{"compound": "RbLiH2Br2Cl2", "space_group": "C2", "system": "+1.2% uniaxial strain along [010]", "method": "DFT-LDA", "hole effective mass m_h* harmonically averaged over directions [m0]": 1.617}
{"compound": "Cu2HgBaP2", "space_group": "P-3m1, trigonal", "method": "DFT (PBEsol)", "DOS near E_F (about ±0.2 eV) [states/eV per atom]": 0.231}